{"compound": "Cd2In2Se5", "space_group": "R3m", "method": "r2SCAN+U+rVV10", "mean atomic volume [Å³ per atom]": 28}
{"compound": "Sc6AsTe7I7", "space_group": "P321", "method": "r2SCAN+D4", "mean atomic volume [Å³ per atom]": 36}
{"compound": "GaSi3Sb", "space_group": "Cc", "method": "HSE06 hybrid DFT", "computed band gap E_g [eV]": 0.9}
{"compound": "FeSbO3", "space_group": "P2_1/c", "method": "r2SCAN+U", "shear modulus μ [GPa]": 30, "Young's modulus of elasticity [GPa]": 77}
{"compound": "SiO2 (0001) surface", "space_group": "R-3m", "method": "r2SCAN meta-GGA", "valence band maximum below the vacuum level [eV]": 8.4, "expt.": "SiO2 (amorphous): ionisation energy 9.4 eV"}
{"compound": "PbSnNb2S4", "space_group": "P-3m1", "method": "r2SCAN+rVV10", "net spin moment [μ_B/atom]": 0.0}
{"compound": "Be31InTe32", "space_group": "P-43m", "method": "r2SCAN meta-GGA", "ρ_calc [g/cm^3]": 5.01, "E_hull (compound itself excluded from the hull) [meV/atom]": 31, "cohesive energy per atom [eV atom⁻¹]": 3.44, "density of states at the Fermi level [per eV per atom]": 0.00}
{"compound": "Mg2PtGa", "space_group": "Fm-3m", "method": "r2SCAN meta-GGA", "shear modulus μ [GPa]": 23, "Young's modulus of elasticity [GPa]": 64}
{"compound": "Hf7C5Bi4 (0001) surface", "space_group": "P-3m1", "system": "slab: large", "method": "RPBE", "RPBE-calculated oxygen adsorption energy ΔE_O* [eV]": 2.64}
{"compound": "NdZnSbO", "space_group": "P4/nmm", "method": "HSEsol", "remark": "4f moments left out", "net spin moment [μ_B/atom]": 0.0}
{"compound": "NbMnCo", "space_group": "Imma", "system": "(121) surface", "method": "r2SCAN meta-GGA", "E_vac − E_F [eV]": 4.2}
{"compound": "CaMgPd", "space_group": "Pnma", "system": "(101) surface", "method": "r2SCAN meta-GGA", "E_vac − E_F [eV]": 2.9}
{"compound": "V9S16", "space_group": "C2/m", "method": "r2SCAN meta-GGA", "area-averaged γ of the equilibrium crystal shape (ECS) [J m-2]": 0.19, "fractional area of the dominant set of symmetry-equivalent faces on the Wulff polyhedron [%]": 54, "flatness of the equilibrium crystal shape": 2.06, "elongation of the equilibrium crystal shape": 1.45, "Wadell sphericity of the Wulff polyhedron": 0.76, "nanoparticle formation energy (size 5 nm) [eV atom⁻¹]": -1.043}
{"compound": "BaPbS2", "space_group": "C2/c", "method": "HSE06 with spin-orbit coupling where it matters, at 300 K", "hole density-of-states effective mass (HSE06) [m_e]": 1.06}
{"compound": "orthorhombic LiInSe2 (0 1 0) surface", "method": "r2SCAN+rVV10", "surface energy σ [J m-2]": 0.5}
{"compound": "ErCo3Si2 (0 1 1) surface", "space_group": "Imma", "system": "spin polarization neglected", "method": "r2SCAN meta-GGA", "E_vac − E_F [eV]": 3.1}